First-principles data

Task: estimate the r2SCAN+rVV10 with HSE06 band edges result for S(Cd) in Cd₃SeS₂ (space group #43) (site 16b at 0.01 0.08 0.5).
Answer: (-/2-) level relative to the valence band maximum 1.75 eV and (-/2-) level's depth below the conduction band minimum 0.15 eV

Task: estimate the r2SCAN with HSE06 band edges result for Tiᵢ in TiGe₂O₆ (space group #15) (remark: further charges may be stable).
Answer: emission bandwidth at 300 K for electron capture by a center of charge +4 0.58 eV